Calculated properties

- reaction Ir(hfac)(CO)2* + O* → Ir(hfac)(CO)* + CO2* on Ir(211), hfac: hexafluoroacetylacetonate: r2SCAN+rVV10//rev-vdW-DF2 (remark: the same calculation in rev-vdW-DF2 missed its lab check; only an estimate, as no saddle converged) activation barrier from the separately adsorbed reactants 1.93 eV
- reaction CuH* + H* → Cu* + H2* on Al/Cu-terminated η2-CuAl(001) (axes b < c < a): r2SCAN+rVV10//rev-vdW-DF2 (remark: the same calculation in rev-vdW-DF2 missed its lab check; the saddle is only one stage's, and another may be higher; a lower minimum lies just before the saddle; DFT didn't follow the whole path; the top lies below the separated reactants or products) activation barrier from the separately adsorbed reactants 0.82 eV
- ALD surface step MoF5* + Zn* → MoF4* + ZnF* on Mo(110) with 14.3 nm⁻² of preadsorbed Zn, 1.12 nm² cell: optB88-vdW//rev-vdW-DF2 (remark: the same calculation in rev-vdW-DF2 missed its lab check on clean surfaces' barriers; the saddle has no imaginary mode on a rigid slab; the barrier may be too low, as DFT didn't follow the whole path; a lower minimum lies just before the saddle; DFT didn't follow the whole path; the top lies below the separated reactants or products) activation barrier from the separately adsorbed reactants -0.06 eV
- Al(C2H5)3Cl* + NiCl* → Al(C2H5)2Cl* + Ni(C2H5)Cl* step on the (100) surface of NiAl with Al termination: r2SCAN+rVV10//rev-vdW-DF2 (remark: the same calculation in rev-vdW-DF2 missed its lab check; the saddle is only one stage's, and another may be higher; DFT didn't follow the whole path) activation barrier from the separately adsorbed reactants 0.45 eV
- CH2C(C)C(CH3)CO* + O* → CHC(C)C(CH3)CO* + OH* step on the (10-15) surface of Ru: r2SCAN+rVV10//rev-vdW-DF2 (remark: the same calculation in rev-vdW-DF2 missed its lab check; the barrier may be far too high, as the path may not begin at the reactant's lowest pose) activation barrier from the separately adsorbed reactants 2.04 eV
- reaction Al(CH3CH(CH2)CH3)2* + Ti(N(CH3)2)2Cl2* → Al(CH3CH(CH2)CH3)2Cl* + Ti(N(CH3)2)2Cl* on Al-terminated Al3Ti(110): rev-vdW-DF2 (remark: this method missed its lab check; close to its periodic image, so may depend on the cell's size; only an estimate, as no saddle converged) activation barrier from the separately adsorbed reactants 0.74 eV
- Rh(100) surface reaction step Al(CH3)2(s) + RhCl(CO)2(s) → Al(CH3)2Cl(s) + Rh(CO)2(s), with (s) denoting an adsorbed surface species: optB88-vdW//rev-vdW-DF2 (remark: the same calculation in rev-vdW-DF2 missed its lab check) activation barrier from the separately adsorbed reactants 0.33 eV
- the reaction MoF5* + H* → MoF4* + HF* on Mo/Si-terminated tetragonal MoSi2(110): r2SCAN+rVV10//rev-vdW-DF2 (remark: the same calculation in rev-vdW-DF2 missed its lab check) activation barrier from the separately adsorbed reactants 1.52 eV
- the reaction Si2H6* + Cl* → SiH3SiH2* + HCl* on Si-terminated CoSi2(111) precovered with 9.0 Cl per nm², 1.12 nm² cell: RPBE//rev-vdW-DF2 (remark: the surface itself rearranges; the layer rearranges into a higher form than its reference, and a lower one may exist; the barrier may be too high, as the path starts above the reactants' lowest state; may include a further rebuilding of the surface) activation barrier from the separately adsorbed reactants 3.54 eV
- the reaction Ti(CH3)2Cp2* + H* → Ti(CH3)2(Cp)* + CpH* on Si-terminated C49-TiSi2(021) (axes a < c < b): r2SCAN+rVV10//rev-vdW-DF2 (remark: the same calculation in rev-vdW-DF2 missed its lab check; the saddle is only one stage's, and another may be higher; the barrier may be far too high, as the path may not begin at the reactant's lowest pose; DFT didn't follow the whole path) activation barrier from the separately adsorbed reactants 2.14 eV
- reaction Al(N(CH3)2)3* + ZrF4* → Al(N(CH3)2)3F* + ZrF3* on Al-terminated D023-ZrAl3(110): r2SCAN+rVV10//rev-vdW-DF2 (remark: the same calculation in rev-vdW-DF2 missed its lab check) activation barrier from the separately adsorbed reactants 1.70 eV
- NH3* + O* → NH2* + OH* step on the (111) surface of Pt: r2SCAN+rVV10//rev-vdW-DF2 (remark: the same calculation in rev-vdW-DF2 missed its lab check; the saddle is mainly another motion than the bond's breaking) activation barrier from the separately adsorbed reactants 1.90 eV